r2SCAN-D4//ωB97X-D3(BJ) gives the gas-phase dissociative ionization e⁻ + Mn(OH)(CO)3 → Mn(OH)(CO)2 + CO⁺ + 2 e⁻ (remark: not checked against measurements; a ground state's spin is unsure) an Eth (thermochemical, 0 K) of 15.89 eV.
CCSD(T)//ωB97X-D3(BJ) predicts that the F⁻ + TiCl⁺ ion-pair channel of gas-phase TiFCl under electron impact (remark: not checked against measurements) has an Eth (thermochemical, 0 K) of 10.21 eV.
PBE0-D3(BJ)//ωB97X-D3(BJ) gives the gas-phase electron-impact dissociative ionization SiF2ClI + e⁻ → I⁺ + SiF2Cl + 2e⁻ (remark: not checked against measurements) an Eth (thermochemical, 0 K) of 13.61 eV.
CCSD(T)//ωB97X-D3(BJ) predicts that the electron-induced heterolysis MoF2(OH) → MoF2⁺ + OH⁻ in the gas phase (remark: not checked against measurements) has an Eth (thermochemical, 0 K) of 11.51 eV.
CCSD(T)//ωB97X-D3(BJ) gives electron-impact cracking of SiCl(OH) gas to Si(OH)⁺ + Cl + 2e⁻ (remark: not checked against measurements) an Eth (thermochemical, 0 K) of 11.23 eV.
PBE0-D3(BJ)//ωB97X-D3(BJ) gives the gas-phase dissociative ionization e⁻ + IrCp(C2H4)(CO) → IrCp(C2H4)⁺ + CO + 2 e⁻ (remark: not checked against measurements) an Eth (thermochemical, 0 K) of 9.60 eV.
r2SCAN-D4//ωB97X-D3(BJ) gives the gas-phase ion-pair formation e⁻ + Si(OMe)3(OPh) → Si(OMe)3⁺ + OPh⁻ + e⁻ (remark: not checked against measurements) an Eth (thermochemical, 0 K) of 8.31 eV.
r2SCAN-D4//ωB97X-D3(BJ) gives the gas-phase ion-pair formation e⁻ + N2H → NH⁻ + N⁺ + e⁻ (parent molecule: diazenyl radical) (remark: not checked against measurements; the neutral has a lower form) an Eth (thermochemical, 0 K) of 20.40 eV.
r2SCAN-D4//ωB97X-D3(BJ) gives the gas-phase dissociative ionization e⁻ + WF6(NHMe2) → WF6 + HNMe2⁺ + 2 e⁻ (remark: not checked against measurements) an Eth (thermochemical, 0 K) of 8.62 eV.
ωB97M-V//ωB97X-D3(BJ) predicts that the gas-phase dissociative electron attachment e⁻ + InMe3 → InMe2⁻ + CH3 (remark: not checked against measurements) has an Eth (thermochemical, 0 K) of 1.50 eV.
ωB97M-V//ωB97X-D3(BJ) gives the gas-phase dissociative ionization e⁻ + WI → W⁺ + I + 2 e⁻ (remark: not checked against measurements; includes a large, rough spin-orbit shift) an Eth (thermochemical, 0 K) of 10.44 eV.
ωB97M-V//ωB97X-D3(BJ) predicts that the gas-phase dissociative electron attachment e⁻ + SiH → Si + H⁻ (remark: not checked against measurements) has an Eth (thermochemical, 0 K) of 2.33 eV.
PBE0-D3(BJ)//ωB97X-D3(BJ) gives the gas-phase dissociative ionization e⁻ + Al(iBu) → Al + iBu⁺ (rearranged) + 2 e⁻ (remark: not checked against measurements) an Eth (thermochemical, 0 K) of 9.13 eV.
ωB97M-V//ωB97X-D3(BJ) gives the gas-phase ion-pair formation e⁻ + AlMe2(OSiMe3) → AlMe2⁺ + OSiMe3⁻ + e⁻ (remark: not checked against measurements) an Eth (thermochemical, 0 K) of 9.03 eV.
r2SCAN-D4//ωB97X-D3(BJ) gives the dissociation of an isolated SnF2(NH2)2 molecule into SnF(NH2)2 and F⁻ upon capture of a free electron (remark: not checked against measurements) an Eth (thermochemical, 0 K) of 1.43 eV.
CCSD(T)//ωB97X-D3(BJ) gives the gas-phase dissociative ionization e⁻ + MoMeCl4 → MoCl4⁺ + CH3 + 2 e⁻ (remark: not checked against measurements; some of this molecule's thresholds have a large triples correction) an Eth (thermochemical, 0 K) of 9.84 eV.